Task: estimate the PBE+D3(BJ) result for InGaN2 in Cm (+5.4% shear strain between [100] and [010]).
Answer: m<sub>h</sub>* (harmonic average over directions) 0.125 mₑ, ΔE vs. the undeformed cell 7.416 meV atom⁻¹ and τ 3.212 GPa

Q: What does TPSS give for hexagonal potassium manganese iodide KMnI<sub>3</sub> in P6<sub>3</sub>/mmc, #194?
A: The m<sub>h</sub>* (harmonic average over directions) is 1.445 mₑ and the maximum site-projected spin moment is 4.486 μ_B.

Task: estimate the DFT (PBE) result for β-trisilicon tetranitride in P6<sub>3</sub>/m, #176.
Answer: m<sub>h</sub>* (harmonic average over directions) 1.035 mₑ

Q: What does DFT (r2SCAN) give for cubic strontium titanium trioxide (under biaxial strain of -1.5% in the (111) plane) (remark: doubtful)?
A: The m<sub>h</sub>* (harmonic average over directions) is 1.153 mₑ.

Q: What does optB88-vdW give for Sc4In3N7 in C2/m (-1% uniaxial strain along [010])?
A: The m<sub>h</sub>* (harmonic average over directions) is 0.471 mₑ.

Q: What does DFT (PBE) give for tetragonal HfZrC<sub>2</sub>O<sub>8</sub> in I-4m2, #119 (remark: doubtful: the k-points may have missed a band edge, or a crossing of bands)?
A: The m<sub>h</sub>* (harmonic average over directions) is 2.165 mₑ.

Task: estimate the PBE+D3(BJ) result for trigonal Sn<sub>3</sub>S<sub>5</sub>Se in P3m1, #156 (under biaxial strain of -2.25% in the (0001) plane).
Answer: m<sub>h</sub>* (harmonic average over directions) 0.470 mₑ, ΔE vs. the undeformed cell 11.06 meV atom⁻¹ and mean in-plane normal stress in the tension-positive convention -3.511 GPa

Q: What does DFT (PBEsol) give for monoclinic Al<sub>4</sub>P<sub>3</sub>As in Pm, #6 (under biaxial strain of +1.5% in the (100) plane)?
A: The m<sub>h</sub>* (harmonic average over directions) is 0.321 mₑ, the ΔE vs. the undeformed cell is 4.584 meV atom⁻¹ and the mean in-plane normal stress in the tension-positive convention is 2.347 GPa.

Task: estimate the GLLB-SC result for an atomically thin sheet of Bi<sub>4</sub>S<sub>3</sub>Te<sub>3</sub>.
Answer: m<sub>h</sub>* (harmonic average over directions) 0.286 mₑ

Task: estimate the DFT (LDA) result for orthorhombic hafnium zirconium tin oxide HfZr<sub>2</sub>SnO<sub>8</sub> in C222, #21 (remark: doubtful).
Answer: m<sub>h</sub>* (harmonic average over directions) 2.899 mₑ

Task: estimate the DFT (PBE) result for KSrVO4 in Pnma (-3% biaxial strain in the (100) plane).
Answer: m<sub>h</sub>* (harmonic average over directions) 2.060 mₑ, ΔE vs. the undeformed cell 11.25 meV atom⁻¹ and mean in-plane normal stress in the tension-positive convention -3.605 GPa

Task: estimate the DFT (r2SCAN) result for tetragonal barium tin titanium oxide Ba<sub>2</sub>SnTiO<sub>6</sub> in P4mm, #99 ([001]–[100] shear strain: +4.5%) (remark: doubtful).
Answer: m<sub>h</sub>* (harmonic average over directions) 1.168 mₑ